At the r2SCAN level, cubic CeMnNi<sub>4</sub> in F-43m, No. 216 shows a closest Ni–Ni contact distance of 2.42 Å, a first-neighbor distance r(Mn–Ni) of 2.86 Å and a first-neighbor distance r(Ce–Ni) of 2.87 Å.

At the HSE06 level, orthorhombic indium(III) tungstate shows a theoretical band gap of 6.15 eV.

According to r²SCAN+U, monoclinic CuZn<sub>2</sub>IrO<sub>6</sub> in P2<sub>1</sub>/c, No. 14 has a largest sphere-integrated spin magnetisation of 0.95 μB, a mean spin-splitting energy over the uppermost 1 eV of the occupied bands of 0.054 eV, a splitting between spin-up and spin-down bands averaged over the bottom 1 eV of empty states of 0.055 eV and a maximum current spin polarization of 36 %.

At the r2SCAN level, tetragonal Ca<sub>2</sub>LaZn<sub>2</sub> in P4/mbm, No. 127 shows an Im ε<sub>inter</sub> at ħω = 3 eV of 6.8 and an Im ε<sub>inter</sub> at ħω = 5 eV of 4.1.

At the r2SCAN level, triclinic CaPb<sub>3</sub>Zr<sub>4</sub>O<sub>12</sub> in P1, No. 1 shows an avg. Bader charge (Ca) of 1.62 e, an avg. Bader charge (Pb) of 1.38 e, an avg. Bader charge (Zr) of 2.66 e and an avg. Bader charge (O) of -1.36 e.

According to r2SCAN, HfCu in P4/nmm has a shear modulus of elasticity of 58.3 GPa, an elastic modulus (E) of 153 GPa, a Poisson ratio of 0.31, a crystal density of 12.1 g/cm³, a bulk modulus of elasticity of 136 GPa and a universal anisotropy factor A<sub>U</sub> of 0.35.

At the r2SCAN level, monoclinic La<sub>2</sub>YHfP<sub>4</sub> in P2/m, No. 10 shows a centre of gravity of the occupied P 3p states with respect to the Fermi energy of -2.83 eV.

According to r²SCAN+rVV10, triclinic C<sub>12</sub>H<sub>14</sub>N<sub>2</sub>O<sub>3</sub>S in P-1, No. 2 has an energy above the convex hull of 180 meV per atom, a cohesive energy of 4.83 eV/atom and a crystal density of 1.51 g/cm³.

At the r2SCAN level, tetragonal La<sub>2</sub>MoC<sub>2</sub> in P4<sub>2</sub>/mnm, No. 136 shows an Im ε<sub>inter</sub> at ħω = 3 eV of 13 and an Im ε<sub>inter</sub> at ħω = 5 eV of 9.4.

According to r2SCAN, NbPtCu in P-6m2 has an abs(C<sub>Q</sub>) for Cu of 28.0 MHz and a highest-frequency Cu NQR line of 14.0 MHz.

According to r2SCAN, orthorhombic HfRuSi<sub>2</sub> in Immm, No. 71 has an Im ε<sub>inter</sub> at ħω = 0.5 eV of 70, an Im ε<sub>inter</sub> at ħω = 0.75 eV of 44, an Im ε<sub>inter</sub> at ħω = 1 eV of 35, an Im ε<sub>inter</sub> at ħω = 1.25 eV of 24, an Im ε<sub>inter</sub> at ħω = 1.5 eV of 19 and an Im ε<sub>inter</sub> at ħω = 2 eV of 16.

At the r2SCAN level, orthorhombic Ti<sub>2</sub>MoC<sub>3</sub> in Pnma, No. 62 shows a ρλ along the worst axis of 42.5 ×10⁻¹⁶ Ω m².

At the r²SCAN+rVV10 shifted to the HSE06 gap level, triclinic C<sub>8</sub>H<sub>16</sub>Cl<sub>2</sub>N<sub>2</sub>OPtS in P-1, No. 2 shows an energy at which direct absorption first reaches 1 per micrometre of 5.02 eV, a theoretical excess of the optical onset over the energy gap of 0.83 eV, an energy at which direct absorption first reaches 10 per micrometre of 5.08 eV, an optical absorption coefficient for vertical transitions at a wavelength of 589 nm of 0.00 per μm and a theoretical maximum power conversion efficiency of a 0.5 μm thick solar cell from direct absorption of 0.0 %.

According to HSE06, monoclinic tristrontium dinitride in C2/m, No. 12 has a theoretical band gap of 1.59 eV.

At the HSE06 level, triclinic CdPuO<sub>4</sub>(OH)<sub>2</sub> in P1, No. 1 shows a theoretical direct gap E<sub>g</sub>^dir of 2.54 eV, a theoretical band gap including spin-orbit coupling of 2.15 eV and a theoretical direct band gap with SOC of 2.17 eV.

At the r2SCAN level, orthorhombic YCo<sub>6</sub>Ge<sub>6</sub> in Immm, No. 71 shows a ρλ along the worst axis of 79.0 ×10⁻¹⁶ Ω m².